At the GGA-PBEsol level, hexagonal yttrium molybdenum boride (YMoB₄) (P6/mmm, No. 191) shows an enthalpy of formation of -0.59 eV atom⁻¹.
At the SevenNet-l3i5 (machine-learned potential) level, orthorhombic KO₂Cl (Cmcm, No. 63) shows an enthalpy of formation of -0.72 eV atom⁻¹.
At the MACE-MPA-0 (machine-learned potential) level, rhombohedral SrYB₂O₆ (R3̄, No. 148) shows an enthalpy of formation of -2.91 eV atom⁻¹.
According to r²SCAN, ScAlCO (R-3m) has an enthalpy of formation of -1.97 eV atom⁻¹.